Computed values

rev-vdW-DF2 predicts that ring opening of adsorbed cyclo[C(CH3)(O)CHCHCHCH] to CH3C(O)CHCHCHCH* on Pt(111) has a C-C distance in the transition state (breaking bond) of 2.25 Å, a magnitude of the transition state's imaginary frequency (rigid slab) of 396 cm-1, a net Bader charge on the adsorbate in the transition state of -0.15 e and a zero-point correction to the forward barrier of -0.08 eV. rev-vdW-DF2 predicts that ring opening of adsorbed cyclo[CCCHCH(O)CH] to CHCCCHCHO* on Rh(100) has a C-C distance in the transition state (breaking bond) of 2.27 Å, a magnitude of the transition state's imaginary frequency (rigid slab) of 396 cm-1, a net Bader charge on the adsorbate in the transition state of -0.72 e and a zero-point correction to the forward barrier of -0.11 eV. rev-vdW-DF2 predicts that the surface reaction CH2C(CH2)N_ads → CH2CN_ads + CH2_ads on NiAl(100), Al termination has a C-C distance in the transition state (breaking bond) of 2.32 Å, a magnitude of the transition state's imaginary frequency (rigid slab) of 346 cm-1, a net Bader charge on the adsorbate in the transition state of -2.54 e and a zero-point correction to the forward barrier of -0.15 eV. rev-vdW-DF2 gives the formation of CHCHC* and adsorbed atomic carbon from CCHCHC* on ruthenium (0001) precovered with O at an areal density of 9.8 at./nm² (slab area 1.02 × 10⁻¹⁴ cm² per cell) (remark: the barrier may be too high, as the path starts above the reactants' lowest state) a C-C distance in the transition state (breaking bond) of 2.13 Å, a magnitude of the transition state's imaginary frequency (rigid slab) of 382 cm-1, a net Bader charge on the adsorbate in the transition state of -0.83 e and a zero-point correction to the forward barrier of -0.06 eV.